Simulation summary

orthorhombic FeSeS (space group Pmn2_1) | r2SCAN, of the electrons alone | refractive index: 4.112 | optical birefringence: 0.472
natisite-type Li2TiSiO5 | r2SCAN, of the electrons alone, at long wavelengths | refractive index: 1.827 | optical birefringence: 0.055
triclinic NaLiCu2O4 (space group P-1) | r2SCAN, of the electrons alone | refractive index: 2.372 | optical birefringence: 1.266
NaLi2Br3 (space group Cmc21) | r2SCAN, of the electrons alone, at long wavelengths | refractive index: 1.586 | optical birefringence: 0.014
cubic Sc5Al3O12 (space group Ia-3d) | r2SCAN, of the electrons alone, at long wavelengths | refractive index: 2.003 | optical birefringence: 0.000
orthorhombic Ba(SCN)2 (space group Pmn2_1) | r2SCAN, of the electrons alone, at long wavelengths | refractive index: 1.738 | optical birefringence: 0.395
Ni2Sc2Se3 (space group Imm2) | r2SCAN, of the electrons alone, at long wavelengths | refractive index: 3.513 | optical birefringence: 0.143
monoclinic SmTaO4 (space group P2_1/c) | r2SCAN, of the electrons alone, at long wavelengths | refractive index: 2.155 | optical birefringence: 0.052
NaNi2S3 (space group R-3m) | r2SCAN, of the electrons alone | refractive index: 3.396
Cs2ZrSeCl4 (space group Immm) | r2SCAN, of the electrons alone, at long wavelengths | refractive index: 1.691 | optical birefringence: 0.163
tetragonal Na2HgO2 (space group I4/mmm) | r2SCAN, of the electrons alone, at long wavelengths | refractive index: 1.858 | optical birefringence: 0.185
monoclinic Pb2VO2(SeO3)2Cl (space group P2_1) | r2SCAN, of the electrons alone, at long wavelengths | refractive index: 2.143 | optical birefringence: 0.225
tetragonal ordered Cs0.25Li0.75Cl (space group I-4m2) | r2SCAN, of the electrons alone, at long wavelengths | refractive index: 1.587 | optical birefringence: 0.005
orthorhombic Ba3O2(O2) (space group Imm2) | r2SCAN, of the electrons alone, at long wavelengths | refractive index: 1.916 | optical birefringence: 0.062
triclinic Pb3GeS4 (space group P-1) | r2SCAN, of the electrons alone, at long wavelengths | refractive index: 3.238 | optical birefringence: 0.179
triclinic Na3Th(PO4)(P2O7) (space group P-1) | r2SCAN, of the electrons alone, at long wavelengths | refractive index: 1.653 | optical birefringence: 0.026